{"compound": "SiOCH model surface of methylated a-SiO₂ (2.8 Si-CH₃/nm², 1.4 OH/nm²)", "system": "reaction O-H* + Ni(dmap)2 → O-Ni(dmap)* + Hdmap (Ni(dmap)2 = bis(1-dimethylamino-2-propoxo)nickel) at a full inhibitor layer of (dimethylamino)trimethylsilane (bound by SiMe3(NMe2) + H* → SiC3H9* + C2H7N; 0.7 per nm²), in-plane cell area 1.45 nm²", "method": "ωB97M-V//r²SCAN+rVV10", "remark": "not checked against measurements; an unconfirmed saddle; one patch of a glass that a learned potential made; the slab may have a lower form", "transition-state energy relative to the separated reactants [eV]": -0.39, "activation energy E_a referenced to the adsorbed state [eV]": 0.62, "transition-state destabilization by the inhibitor (positive if raised), inhibited minus uninhibited surface at their respective best sites [eV]": 0.67}
{"compound": "W (110), bare", "system": "reaction Ru(EtCp)2 → Ru(EtCp)* + EtCp* (Ru(EtCp)2 = bis(ethylcyclopentadienyl)ruthenium) at a full inhibitor layer of butanethiol (bound by BuSH → C4H9S* + ½ H2; 6.1 per nm²), less one molecule per cell,, in-plane cell area 1.48 nm²", "method": "optB88-vdW//r²SCAN+rVV10", "remark": "not checked against measurements; a structure isn't fully relaxed; from a constrained structure, not a true saddle; the reference layer relaxed to a lower form", "transition-state energy relative to the separated reactants [eV]": 4.49, "activation energy E_a referenced to the adsorbed state [eV]": 5.29, "transition-state destabilization by the inhibitor (positive if raised), inhibited minus uninhibited surface at their respective best sites [eV]": 7.26}
{"compound": "hydroxylated wurtzite ZnO(0001), with 5.6 bridging OH per nm²", "system": "reaction MoF6 → MoF5* + F*, 1.08 nm² cell", "method": "rev-vdW-DF2//r²SCAN+rVV10", "remark": "r2SCAN+rVV10 missed its lab check on barriers; other bonds change too; the polar slab has an unscreened field", "transition-state energy relative to the separated reactants [eV]": -2.62}
{"compound": "Cu (111), bare", "system": "reaction Co(CO)3(NO) → Co(CO)2(NO)* + CO* at a full inhibitor layer of butanethiol (bound by BuSH → C4H9S* + ½ H2; 6.1 per nm²), in-plane cell area 1.48 nm²", "method": "r²SCAN+rVV10", "remark": "not checked against measurements; from a constrained structure, not a true saddle; the inhibitors move aside, over an unknown barrier", "transition-state energy relative to the separated reactants [eV]": 3.25, "activation energy E_a referenced to the adsorbed state [eV]": 3.57, "transition-state destabilization by the inhibitor (positive if raised), inhibited minus uninhibited surface at their respective best sites [eV]": 4.16}
{"compound": "bare Ru(0001)", "system": "reaction Hf(NMe2)4 → Hf(NMe2)3* + NMe2* (Hf(NMe2)4 = tetrakis(dimethylamido)hafnium) at a full inhibitor layer of 1,2-ethanedithiol (bound by ethanedithiol → C2H5S2* + ½ H2; 3.2 per nm²), less one molecule per cell,, 1.57 nm² cell", "method": "rev-vdW-DF2//r²SCAN+rVV10", "remark": "not checked against measurements; an unconfirmed saddle; the inhibitors move aside, over an unknown barrier", "transition-state energy relative to the separated reactants [eV]": 0.23, "activation energy E_a referenced to the adsorbed state [eV]": 1.19, "transition-state destabilization by the inhibitor (positive if raised), inhibited minus uninhibited surface at their respective best sites [eV]": 2.79}
{"compound": "(2×1)-O/Mo(110) with 1/2 ML of O at 3-fold sites", "system": "reaction [C4H9S]* + Hf(NMe2)4 → NMe2* + [C4H9S]Hf(NMe2)3 (Hf(NMe2)4 = tetrakis(dimethylamido)hafnium) at a full inhibitor layer of butanethiol (bound by BuSH → C4H9S* + ½ H2; 5.0 per nm²), in-plane cell area 1.82 nm²", "method": "r²SCAN+rVV10", "remark": "not checked against measurements; from a constrained structure, not a true saddle", "transition-state energy relative to the separated reactants [eV]": 2.93, "activation energy E_a referenced to the adsorbed state [eV]": 3.65}
{"compound": "W native oxide, modeled as a-WO₃ with 4.1 OH/nm²", "system": "reaction [C2H5O]* + MoCl5 → Cl* + [C2H5O]MoCl4 at a full inhibitor layer of ethanol (bound by EtOH + OH* → C2H5O* + H2O; 3.4 per nm²), in-plane cell area 1.46 nm²", "method": "HSE06-D3(BJ)//r²SCAN+rVV10", "remark": "not checked against measurements; a higher saddle may lie on the way; an unconfirmed saddle; one patch of a glass that a learned potential made", "transition-state energy relative to the separated reactants [eV]": 1.17, "activation energy E_a referenced to the adsorbed state [eV]": 2.28}
{"compound": "amorphous HfO₂ surface with an OH density of 6.7 nm⁻²", "system": "reaction O-H* + Hf(MeCp)2Me2 → O-Hf(MeCp)Me2* + MeCpH (Hf(MeCp)2Me2 = dimethylbis(methylcyclopentadienyl)hafnium) at a full inhibitor layer of acetylacetone (enol) (bound by Hacac + OH* → C5H7O2* + H2O; 3.3 per nm²), in-plane cell area 1.19 nm²", "method": "rev-vdW-DF2//r²SCAN+rVV10", "remark": "not checked against measurements; from a constrained structure, not a true saddle; one patch of a glass that a learned potential made", "transition-state energy relative to the separated reactants [eV]": 4.27, "activation energy E_a referenced to the adsorbed state [eV]": 4.91, "transition-state destabilization by the inhibitor (positive if raised), inhibited minus uninhibited surface at their respective best sites [eV]": 4.14}
{"compound": "clean TiN(100) surface", "system": "reaction [C8H17O3P]H* + MoO2Cl2 → [C8H17O3P]MoOCl2(OH)* at a full inhibitor layer of octylphosphonic acid (bound by OctPO3H2 → PC8H18O3* + ½ H2; 5.0 per nm²), less one molecule per cell,, in-plane cell area 1.78 nm²", "method": "r²SCAN+rVV10", "remark": "not checked against measurements; a higher saddle may lie on the way; its electronic state is in doubt; the top may be a constrained point on the way into the layer", "transition-state energy relative to the separated reactants [eV]": -0.31}
{"compound": "disordered RuO2 layer on Ru(0001), with 3.8 OH per nm² (a model of ruthenium's native oxide)", "system": "reaction Ti(NMe2)4 → Ti(NMe2)3* + NMe2* (Ti(NMe2)4 = tetrakis(dimethylamido)titanium), 1.57 nm² cell", "method": "optB88-vdW//r²SCAN+rVV10", "remark": "r2SCAN+rVV10 missed its lab check on barriers; its electronic state is in doubt; one patch of a glass that a learned potential made; other bonds change too", "transition-state energy relative to the separated reactants [eV]": -1.50}
{"compound": "m-ZrO₂(-111) hydroxylated with 4.5 bridging OH nm⁻²", "system": "reaction O-H* + Zr(NMe2)4 → O-Zr(NMe2)3* + HNMe2 (Zr(NMe2)4 = tetrakis(dimethylamido)zirconium) at a full inhibitor layer of butanethiol (bound by BuSH + OH* → C4H9S* + H2O; 3.0 per nm²), in-plane cell area 1.33 nm²", "method": "optB88-vdW//r²SCAN+rVV10", "remark": "not checked against measurements; an unconfirmed saddle; other bonds change too; the true top may be higher", "transition-state energy relative to the separated reactants [eV]": -1.16, "transition-state destabilization by the inhibitor (positive if raised), inhibited minus uninhibited surface at their respective best sites [eV]": 1.18}
{"compound": "NH₂/NH-terminated amorphous Si₃N₄ (4.3 NH₂/nm², 4.3 NH/nm²)", "system": "reaction N-H* + CCTBA → N-Co2(CO)6(C6H10·H)* (with further changes of bonds; CCTBA = dicobalt hexacarbonyl tert-butylacetylene), in-plane cell area 1.16 nm²", "method": "ωB97M-V//r²SCAN+rVV10", "remark": "r2SCAN+rVV10 missed its lab check on barriers; a higher saddle may lie on the way; a lower path may exist; its edge-sharing tetrahedra may be unusually reactive; its electronic state is in doubt; one patch of a glass that a learned potential made; the slab has a lower form", "transition-state energy relative to the separated reactants [eV]": 1.28}
{"compound": "amorphous MoO₃ with 4.1 × 10¹⁴ OH/cm² (model of Mo native oxide)", "system": "reaction C6H11O* + H2O → C6H12O + OH* at a full inhibitor layer of 3-hexyne (bound by hexyne + H* → C6H11*; 2.7 per nm²), in-plane cell area 1.46 nm²", "method": "optB88-vdW//r²SCAN+rVV10", "remark": "r2SCAN+rVV10 missed its lab check on layers' densities and losses; a higher saddle may lie on the way; one patch of a glass that a learned potential made; the reference surface relaxed to a lower form", "transition-state energy relative to the separated reactants [eV]": 0.84}
{"compound": "wurtzite CoO(0001) with 5.7 bridging OH per nm² (a model of cobalt's native oxide)", "system": "reaction O-H* + Ru(tmm)(CO)3 → O-Ru(CO)3(tmm·H)* (Ru(tmm)(CO)3 = tricarbonyl(trimethylenemethane)ruthenium) at a full inhibitor layer of (dimethylamino)trimethylsilane (bound by SiMe3(NMe2) + H* → SiC3H9* + C2H7N; 2.8 per nm²), 1.40 nm² cell", "method": "HSE06-D3(BJ)//r²SCAN+rVV10", "remark": "not checked against measurements; from a constrained structure, not a true saddle", "transition-state energy relative to the separated reactants [eV]": 4.51, "activation energy E_a referenced to the adsorbed state [eV]": 4.93, "transition-state destabilization by the inhibitor (positive if raised), inhibited minus uninhibited surface at their respective best sites [eV]": 4.14}